First-principles data

Crystal & Symmetry & Method & Mean atomic volume [Å^3/atom] \\
\hline
VZrO3 & R3c, #161 & r2SCAN+U & 11.8 \\
Pb3Bi2Te6 & C2/m & r2SCAN+rVV10 & 35.3 \\
PdAs2O6 & P-31m, #162 & r2SCAN & 10.6 \\
MgPd3B & Pnma & r2SCAN & 14.0 \\